Calculated properties

Ti4Ru2NiAl9 [P4mm], +2% uniaxial strain along [001]
functional: HISS
DOS within ~0.4 eV of E_F: 0.450 states/eV per atom
strain-induced change in total energy: 2.376 meV atom⁻¹
σ_uniaxial (tensile > 0): 2.650 GPa

Y3ScPt4Ag4 [Cm], +3.6% uniaxial strain along [100], other dimensions held
functional: r²SCAN
DOS within ~0.4 eV of E_F: 0.456 states/eV per atom
strain-induced change in total energy: 12.57 meV atom⁻¹
σ_uniaxial (tensile > 0): 5.337 GPa

Ag3AlS4 [Pc]
functional: r²SCAN
DOS within ~0.4 eV of E_F: 0.571 states/eV per atom
energy relative to the I-42m ordering: 6.804 meV atom⁻¹

SrLi6Zn4 [P-6m2, No. 187]
functional: vdW-DF-C09
DOS within ~0.4 eV of E_F: 0.482 states/eV per atom

BaSrCo4P8 [P4/mmm], +3% biaxial strain in the (001) plane, other dimensions held
functional: GGA-PBEsol
DOS within ~0.4 eV of E_F: 0.583 states/eV per atom
mean biaxial stress (tension positive): 7.160 GPa

HfWN2 [P-6, No. 174], (10-10)-plane biaxial strain: +0.8%
functional: DFT-LDA
DOS within ~0.4 eV of E_F: 0.163 states/eV per atom
strain-induced change in total energy: 2.818 meV atom⁻¹
mean biaxial stress (tension positive): 4.959 GPa

FeCo2Ir2ZnGa2 [Fmm2, No. 42]
functional: HSE
DOS within ~0.4 eV of E_F: 0.282 states/eV per atom
spin polarisation in the vicinity of the Fermi level: -13.52 %
max. atomic spin moment m_s: 3.391 μB

Nb2WReS8 [Pmm2, No. 25], Pmm2 site ordering, fraction of unlike pairs = 0%
functional: rev-vdW-DF2
DOS within ~0.4 eV of E_F: 0.471 states/eV per atom

Y3Rh2ZnAu2 [Ama2, No. 40], under +1.5% shear between [100] and [001]
functional: GGA-PBEsol
DOS within ~0.4 eV of E_F: 0.604 states/eV per atom
strain-induced change in total energy: 0.645 meV atom⁻¹
shear stress τ: 0.692 GPa

MnFe4Pt2Ni [P2/m], Pmmm order
functional: GGA-PBEsol
remark: doubtful: it relaxed to a cell whose proportions differ from the given one's by over 8%
DOS within ~0.4 eV of E_F: 0.770 states/eV per atom
spin polarisation in the vicinity of the Fermi level: -34.46 %
max. atomic spin moment m_s: 2.924 μB

Fe3Zn [R-3m, No. 166], ferromagnetic
functional: GGA-PBEsol
DOS within ~0.4 eV of E_F: 1.202 states/eV per atom
spin polarisation in the vicinity of the Fermi level: 10.45 %
max. atomic spin moment m_s: 1.625 μB

PtIr5Al6 [Cmmm]
functional: r²SCAN
DOS within ~0.4 eV of E_F: 0.241 states/eV per atom